DFT results

## Cs2IrF6 (caesium hexafluoroiridate(IV)) (space group Fm-3m), neutral vacant iridium site (Va(Ir)), 36-atom supercell
DFT-PBEsol results
density of states within about 0.4 eV of the Fermi level: 1.030 states/eV per atom
spin polarisation near the Fermi level: -59.85 %
net spin moment of the cell: 7 μB
largest spin moment on one atom: 0.986 μB